DFT results

crystal, symmetry, method, result
Ce2SnH2, I4/mmm, r²SCAN, average Bader charge of Ce 1.42 e; average Bader charge of Sn -1.45 e; average Bader charge of H -0.69 e
rhombohedral Hg2CaTeO6, R-3, r²SCAN, average Bader charge of Ca 1.63 e; average Bader charge of Hg 1.07 e; average Bader charge of Te 3.43 e; average Bader charge of O -1.20 e
tetragonal PdCoZr4, P4/mcc, r²SCAN, average Bader charge of Zr 0.84 e; average Bader charge of Co -1.85 e; average Bader charge of Pd -1.52 e
tetragonal TiRa3O5, I4/mcm, r²SCAN, average Bader charge of Ra 1.59 e; average Bader charge of Ti 2.13 e; average Bader charge of O -1.38 e
monoclinic Ga2CoSc2, C2/m, r²SCAN, average Bader charge of Sc 1.52 e; average Bader charge of Co -1.09 e; average Bader charge of Ga -0.98 e
Y5Co2Rh, I4/mcm, r²SCAN, average Bader charge of Y 1.33 e; average Bader charge of Co -1.88 e; average Bader charge of Rh -2.88 e
tetragonal Ag4Mg3, I4/mmm, r²SCAN, average Bader charge of Mg 1.45 e; average Bader charge of Ag -1.09 e
Tl3WBr8, Cmc21, r2SCAN+U+rVV10, average Bader charge of Tl 0.75 e; average Bader charge of W 1.85 e; average Bader charge of Br -0.51 e